Nd4TaN5 in C2/m by r2SCAN => ΔHf -1.5 eV/atom